Relaxed structures from a DFT study of the gas-phase protolysis MgCp2 + N2H4 → Mg(NH2NH)Cp + CpH

They can include metastable forms and fragments. Learned potentials proposed many of the starting structures.

A free molecule (5 C, 8 H, 1 Mg and 2 N atoms, singlet), relaxed in ωB97X-D3(BJ):
16
pbc="F F F"
Mg 0 0.388 -0.428
C -0.967 -0.535 1.466
H -2.047 -0.63 1.588
C -0.172 0.571 1.88
H -0.538 1.478 2.364
C 1.182 0.28 1.567
H 2.039 0.924 1.769
C 1.227 -1.006 0.96
H 2.126 -1.526 0.624
C -0.1 -1.511 0.903
H -0.401 -2.482 0.505
N -0.094 1.489 -1.965
H -0.077 2.205 -2.675
N -0.599 0.221 -2.488
H -1.554 0.287 -2.831
H -0.025 -0.152 -3.24

The reactants' complex (10 C, 14 H, 1 Mg and 2 N atoms, singlet), relaxed in ωB97X-D3(BJ):
27
pbc="F F F"
Mg -0.164 0.074 0.088
C 1.302 2.014 0.465
H 1.659 2.284 1.461
C 2.014 1.266 -0.504
H 3.015 0.846 -0.378
C 1.206 1.16 -1.663
H 1.477 0.676 -2.605
C 0.003 1.879 -1.424
H -0.818 2.009 -2.131
C 0.065 2.41 -0.112
H -0.704 3.014 0.372
C -1.673 -1.83 0.346
H -1.373 -2.843 0.069
C -1.543 -1.233 1.625
H -1.144 -1.708 2.525
C -2.067 0.086 1.549
H -2.131 0.8 2.372
C -2.526 0.297 0.226
H -2.982 1.212 -0.155
C -2.267 -0.88 -0.524
H -2.515 -1.04 -1.575
N 1.91 -2.032 -0.707
H 2.811 -2.465 -0.533
H 2.044 -1.274 -1.366
N 1.381 -1.461 0.491
H 0.915 -2.2 1.005
H 2.106 -1.06 1.081
